PBEsol predicts that a sheet of ScSbSTe2 (R3m) (layer count 2) (remark: doubtful: it includes the strain energy of another functional's geometry) has a cleavage energy of 0.50 J/m².
rVV10 gives a sheet of SnSb2Te4 (R-3m) (1-layer-thick film) a cleavage energy of 0.44 J/m².
PBE+D3(BJ) gives a sheet of BiSbSe2Te (R3m) (layer count 2) a cleavage energy of 0.43 J/m².
PBE+D3(BJ) predicts that a sheet of vanadium(III) oxychloride (VOCl) (Pmmn) (1-layer-thick film) has a cleavage energy of 0.26 J/m².
PBE+D3(BJ) predicts that a sheet of In2SeS (P63mc) (2 layers) has a cleavage energy of 0.30 J/m².
SevenNet-l3i5+D3(BJ) (machine-learned potential) predicts that a sheet of rhombohedral antimony triselenide (R-3m) (1-layer-thick film) has a cleavage energy of 0.45 J/m².
PET-OMat-S+D3(BJ) (machine-learned potential) predicts that a sheet of GeSSe (P3m1) (1-layer-thick film) has a cleavage energy of 0.33 J/m².
r2SCAN+D3(BJ) predicts that a sheet of ordered W0.5Mo0.5STe (Cm) (layer count 2) has a cleavage energy of 0.64 J/m².